Ti₁₃Sc₃C₁₄ [Pm3̄m] by r²SCAN => density 4.56 g/cm³, energy above competing phases 69 meV/atom, cohesive energy 6.84 eV/atom, states at Fermi level 0.27 per eV per atom
AlHfSc [Cmmm], ISPIN = 1 by r²SCAN => density 6.76 g/cm³, cohesive energy 4.92 eV/atom, states at Fermi level 1.084 per eV per atom
Al₄SiAs₂Te [I4̄] by r²SCAN => density 3.49 g/cm³, energy above competing phases 30 meV/atom, cohesive energy 3.78 eV/atom
OsNdGeSi₂ [I4mm] by r²SCAN => density 8.33 g/cm³, energy above competing phases 74 meV/atom, states at Fermi level 0.35 per eV per atom
ordered BeGe₀.₅Si₀.₅N₂ [I4̄] by r²SCAN => density 4.13 g/cm³, energy above competing phases 7 meV/atom, cohesive energy 5.47 eV/atom
Sc₃AsSe₃ [I4₁32] by r2SCAN+rVV10 => density 4.62 g/cm³, energy above competing phases 8 meV/atom, cohesive energy 5.27 eV/atom
Ga₃Tb [Pm3̄m] by r²SCAN => density 7.99 g/cm³, energy above competing phases 44 meV/atom, states at Fermi level 0.42 per eV per atom
In₄Hg₁₃As₁₂Se₃₆ [C2] by r2SCAN+rVV10 => density 5.80 g/cm³, energy above competing phases 44 meV/atom, cohesive energy 2.58 eV/atom
NiMg₃O₄ [Cmmm] by r2SCAN+U => density 4.39 g/cm³, energy above competing phases 8 meV/atom
Ta₄Sr₃O₁₂F₂ [R3̄m] by r²SCAN => density 6.86 g/cm³, energy above competing phases 23 meV/atom, cohesive energy 6.89 eV/atom
ordered Cd₀.₈Zn₀.₂O [I4/m] by r2SCAN+rVV10 => density 8.07 g/cm³, energy above competing phases 46 meV/atom, cohesive energy 3.46 eV/atom
AlSiO₃ [P3̄1m] by r²SCAN => density 3.19 g/cm³, energy above competing phases 82 meV/atom, cohesive energy 6.29 eV/atom
ordered Hf₀.₅ZrTi₀.₅Si₃Se [P4mm] by r²SCAN => density 5.83 g/cm³, energy above competing phases 187 meV/atom, cohesive energy 5.32 eV/atom, states at Fermi level 0.33 per eV per atom
NiPSe [Pbca] by r²SCAN => density 5.97 g/cm³, energy above competing phases 71 meV/atom, cohesive energy 3.83 eV/atom, states at Fermi level 0.56 per eV per atom
Ac₂TeS₂ [P6₃/mmc] by r2SCAN+rVV10 => density 6.41 g/cm³, energy above competing phases 25 meV/atom, cohesive energy 5.62 eV/atom
PtRbCs [P6₃/mmc] by r2SCAN+rVV10 => density 6.71 g/cm³, energy above competing phases 87 meV/atom, cohesive energy 2.61 eV/atom
ε-Fe₃C by OFR2 => density 7.53 g/cm³, states at Fermi level 0.62 per eV per atom [lab value: Fe3C (cementite, Pnma): density = 7.64 g/cm³]
SnFe₂Sc [I4/mmm] by r²SCAN => density 7.12 g/cm³, energy above competing phases 313 meV/atom, cohesive energy 4.19 eV/atom, states at Fermi level 0.90 per eV per atom
BaRh2Sb2 [Pnma] by r2SCAN+rVV10 => density 7.95 g/cm³, energy above competing phases -45 meV/atom, cohesive energy 4.70 eV/atom, states at Fermi level 0.27 per eV per atom
Ta₂ZrO₇ [Pnna] by r²SCAN => density 7.63 g/cm³, energy above competing phases 38 meV/atom, cohesive energy 7.40 eV/atom
Ti₁₀Au₄N₇ [P3̄m1], ISPIN = 1 by r²SCAN => density 8.93 g/cm³, cohesive energy 5.91 eV/atom, states at Fermi level 0.427 per eV per atom
Nb₂FeCo₃O₉ [P3̄] by r2SCAN+rVV10 => density 5.84 g/cm³, energy above competing phases 64 meV/atom, cohesive energy 5.96 eV/atom
PtNiW [Pmmn] by r²SCAN => density 17.64 g/cm³, cohesive energy 6.27 eV/atom, states at Fermi level 0.57 per eV per atom
Sr8Ca7CrO16 [P-1] by r²SCAN => density 4.33 g/cm³, energy above competing phases 100 meV/atom, cohesive energy 5.36 eV/atom
KBa₇Sr₇GdO₃₂ [P1] by r²SCAN => density 5.07 g/cm³, energy above competing phases 35 meV/atom, cohesive energy 4.60 eV/atom
AgCsTe [R3̄] by r2SCAN+rVV10 => density 5.14 g/cm³, energy above competing phases 55 meV/atom, cohesive energy 2.86 eV/atom
AlLiSi₂O₆ [C2/c] by r²SCAN => density 3.17 g/cm³, cohesive energy 6.18 eV/atom [lab value: density = 3.18 g/cm³ (spodumene, single crystal)]
CrB-type YSi by r²SCAN => density 4.47 g/cm³, energy above competing phases -77 meV/atom, cohesive energy 5.29 eV/atom, states at Fermi level 0.48 per eV per atom [lab value: density = 4.5 g/cm³ (Bf)]
Pt₂IrNi₂ [R3̄m] by r²SCAN => density 17.16 g/cm³, energy above competing phases 50 meV/atom, cohesive energy 5.61 eV/atom, states at Fermi level 0.66 per eV per atom
RbAsN₂ [I4̄2d] by r²SCAN => density 5.06 g/cm³, cohesive energy 3.24 eV/atom
Bi₈ZnNi₇Mg₈ [F4̄3m] by r2SCAN+rVV10 => density 8.08 g/cm³, energy above competing phases 20 meV/atom, cohesive energy 3.16 eV/atom, states at Fermi level 0.39 per eV per atom
CsCu2NbS4 [P2221] by r2SCAN+rVV10 => density 3.64 g/cm³, energy above competing phases 34 meV/atom, cohesive energy 4.51 eV/atom